Simulation summary

[r2SCAN meta-GGA] YRh2Si2 [I4/mmm], (001) surface, ending in half a plane of Y over Si: vacuum work function = 2.80 eV